Q: What does PET-OMat-S (machine-learned potential) give for AlP [P4₂/mnm]?
A: The mean atomic volume is 21.9 Å³/atom.